DFT results

A C atom (in C8H21HfO4; bonded to 3 H and C; C-C 1.52 Å; one of 2 alike) of reacted Hf(OEt)4 (turned into C8H21HfO4 (with H from the slab, on O)) on hydroxylated α-cristobalite SiO2(101) (single silanols, 4.9 OH/nm²) (coverage 0.61 × 10¹⁴ cm⁻²) was studied in HSE06 ΔSCF on r2SCAN+rVV10 geometries (remark: its lab check passed, but had no case like this; other products may be lower), where its C 1s binding energy (referenced to the vacuum level of the adsorbate-free surface, calibrated to one measured line) equals 289.77 eV.